Simulation summary

| Formula | Symmetry | System | Functional | Remark | Result |
|---|---|---|---|---|---|
| Ta2N | P-31m, #162 | substitutional platinum on the tantalum site | DFT (r2SCAN) | - | Bader charge on Pt -0.99 e; local magnetic moment on Pt 0 Bohr magnetons; Ω_rel 2.4 Å^3; minimum Pt-N distance 2.34 Å; minimum Pt-Ta distance 2.62 Å |
| unmodified ZrO2(001) in the monoclinic phase | - | ordered monolayer of the thiol C10H5F17S (R-SH → RS* + H*, R = 1H,1H,2H,2H-perfluorodecyl, H* on a surface anion), 1.86 molecules per nm², 1 per cell | BEEF-vdW on rev-vdW-DF2 geometries | this kind of calculation missed its lab check; such changes were mostly too negative; the surface may rebuild to a lower form | coating-induced vacuum level shift without band bending -0.12 eV |
| adsorbed AlI on CoAl(110) (mixed Al/Co termination, O precoverage 6.6 nm⁻²) | - | 0.91 nm² cell | rev-vdW-DF2 | - | d(Al_ads–Co_surf), shortest 2.50 Å; shortest bond from adsorbate Al to surface Al 2.69 Å; Al-I bond length of the adsorbed species 2.46 Å |
| H interstitial close to the Ge(110)/GeO2 interface | - | 7.7 Å into the Ge from interface 1, bonded to 2 Ge at charge +1, bonded to 1 Ge at charge -1 | hybrid DFT (HSE06) | one site in one model; its depth differs with its charge; this method missed its lab check | +1/-1 CTL with respect to the VBM of Ge 0.35 eV; depth of the (+1/-1) transition level below the Ge conduction band edge 0.31 eV; defect level (+1/-1) above E_V of a-GeO2 3.55 eV; E_c − E(+1/-1), amorphous GeO2 1.63 eV |
| cubic AlP | - | substitutional cadmium on the aluminum site | hybrid DFT (HSE06) | may be too deep; a less sure level; not checked against measurements | acceptor ionization energy (0/−) 0.58 eV; (0/−) level's depth below the conduction band minimum 1.70 eV |
| theta-Al2O3 | C2/m, #12 | substitutional gallium on the aluminum site adjacent to substitutional magnesium on the aluminum site, charge +1, spin 1, on the Al site with 4 O at a mean 1.77 Å and the Al site with 6 O at a mean 1.93 Å, about C1 symmetry, nucleus: Ga with 4 O at 1.81 to 1.85 Å, part of the defect, 4.24 Å from the atom with the most spin | PBEsol on HSE06 geometries | the isotropic part lacks core polarization | Fermi contact term for ⁶⁹Ga -3.86 MHz; dipolar hyperfine coupling T(⁶⁹Ga) (A∥ = A_iso + 2T) 0.14 MHz |
| interstitial H near the interface of Al2O3 on As-terminated GaAs(001) | - | 1.0 Å into the GaAs from interface 2, the lower As-terminated (001) face of GaAs against Al2O3, bonded to 1 As at charge +1, bonded to 1 As at charge -1 | DFT (r2SCAN) | one site in one model; the same calculation in HSE06 missed its lab check | Fermi level position above the GaAs VBM where the stable charge state changes between +1 and -1 0.73 eV |
| N-terminated rock-salt TaN(111) / CsCl-type NiAl(110) junction | - | listed from the bottom up, matched at 11:8 surface cells, strained by up to 1.8%, each crystal's close-packed rows turned from the last one's by 8° | RPBE | the same calculation in r2SCAN missed its lab check; an idealized interface; a layer is distorted or partly rebuilt; counted to the lower form of the bare face | adhesion work W_a of NiAl on underlying TaN 0.95 J m-2 |
| Ag in place of one Ni atom 1.4 Å below the Al-terminated NiAl(100) surface | - | - | RPBE on rescaled rev-vdW-DF2 geometries | the same calculation in rev-vdW-DF2 missed its lab check on pure metals; metastable, as a structure with a displaced host atom lies lower; reference state: run without spin, though it may be magnetic | segregation energy E_seg with respect to the same type of site at a depth of 4.3 Å (negative if this site is favoured) -0.16 eV |
| trigonal Te | P3121 | interstitial Co | r²SCAN+rVV10 with HSE06 band edges | an unsure finite-size correction; a lower state may be missing; spin-orbit coupling matters here, and is left out; less sure for a partly filled d or f shell; this method missed its lab check | (+/0) level relative to the valence band maximum 0.54 eV; donor ionization energy (+/0) 0.07 eV |
| C on Si's site near the interface of nitrided SiO2 on 4H-SiC(11-20) | - | 0.9 Å into the 4H-SiC from interface 1, at a site bonded to 1 C + 2 N + 1 O | HISS | one site in one model; the same calculation in HSE06 missed its lab check | thermodynamic charge-state transition energy (+1/0) measured from the valence band top of 4H-SiC 0.33 eV; thermodynamic charge-state transition energy (0/-1) measured from the valence band top of 4H-SiC 3.66 eV |
| Al2La | Fd-3m | antisite disorder, long-range order parameter 0.01, where 1 is ordered and 0 random | r²SCAN on PBEsol geometries | the lattice partly rebuilt itself on relaxing; a cell changed shape, which a film might not allow; not fully relaxed | g(E_F), electronic density of states per atom at the Fermi level 0.56 states/(eV atom); energy per atom relative to the perfect crystal 0.255 eV/atom |
| fifth transition state in the aqueous cleavage of the Si-N bond of Si(OSiH3)(NH2)2-NHSiH3 (a cluster model of silicon oxynitride) by two HF | - | 3 further explicit waters, etchant at 1 mol/L, its parts already together, associative path; at this point: 2 H transfers | ωB97M-V/SMD//B3LYP-D4 | - | Wiberg bond order (WBO) of the silicon–nitrogen bond to the leaving group 0.56; IAO charge on the central Si atom 1.80 e; IAO partial charge of the leaving nitrogen atom -1.07 e |
| Ga-Zn-O in the amorphous phase (Ga:Zn at. ratio 1:1) | - | O atom (bonded to 2 Ga and 1 Zn; 3.75 Å from the defect) at interstitial H (charge -1; as H on metal; nearest metals Zn at 1.6 Å, Zn at 1.8 Å, Ga at 2.8 Å, Zn at 2.9 Å and Zn at 2.9 Å) | DFT (r2SCAN) | not checked against measurements; a learned potential made the glass; usually not the lowest form at this charge; without the cell's charged background, about 0.2 eV higher per unit of positive charge; with the core hole its sign may differ | O 1s binding energy shift in the initial-state approximation, relative to the O mean in the pristine film -0.28 eV; O 1s binding energy shift without final-state effects, relative to the same atom in the absence of the defect -0.15 eV |
| monoclinic HfO2 | P21/c | Lu on Hf's site next to interstitial Cu, charge +1, spin 1/2, about C1 symmetry, nucleus: Hf with 7 O at 2.05 to 2.20 Å and 1 Cu at 2.55 Å, 2.55 Å from the atom with the most spin | hybrid DFT (HSE06) | hardly checked against measurements for such a metal; the isotropic part lacks core polarization | ¹⁷⁷Hf HFC principal value A_ii (lowest in magnitude) -5.03 MHz; principal component of A(¹⁷⁷Hf) with the second-largest magnitude -5.37 MHz; ¹⁷⁷Hf HFC principal value A_ii (greatest in magnitude) -6.11 MHz |
| bare (111)-oriented silver surface | - | ordered monolayer of the phosphonic acid C2H7O3P (R-PO(OH)2 → RPO3H* + ½ H2, R = ethyl), 3.97 molecules per nm², 2 per cell | rev-vdW-DF2 | this kind of calculation missed its lab check | z_max(molecules) − z_max(uncoated surface), excluding H atoms 5.1 Å |